| compound | symmetry | case | functional | DOS within ~0.2 eV of EF [states/eV per atom] |
|---|---|---|---|---|
| trigonal ZrHf₂C₂N | P3̄m1 | (101̄0) slab, 5.6 Å film | r2SCAN | 0.530 |